Computed values

At the DFT (r2SCAN) level, wurtzite GaN with 33.3% Lu on the cation sublattice ((0001) film, in-plane biaxial strain 0%, a single quasi-random Ga32Lu16N48 configuration) (remark: not checked against measurements) shows an electromechanical coupling kt² of 9.7 %.
According to r2SCAN+rVV10, wurtzite Al0.67Sc0.33N with 16.7% Y on the cation sublattice ((0001) film, in-plane biaxial strain -1%, a single quasi-random Al24Sc16Y8N48 configuration) (remark: this method missed its lab check) has an electromechanical coupling kt² of 22.4 %.